{"formula": "orthorhombic IPuSe", "sg": "Pmmn", "xc": "r2SCAN+rVV10", "mean electron mass [m_e]": 15.00}